First-principles data

| Crystal | Space group | Case | Method | Remark | Defect formation enthalpy ΔH_f [eV] |
|---|---|---|---|---|---|
| AlGaNiRu | Pmmm | point defect Ru_Ni (q = 0), 32-atom cell, from the pure elements | HSE06 | doubtful: it includes the strain energy of another functional's geometry | -0.25 |
| KMgAuSe2 | P2/c | neutral Mg vacancy, 30-atom cell, from the pure elements | PET-OMat-S (machine-learned potential) | - | 3.80 |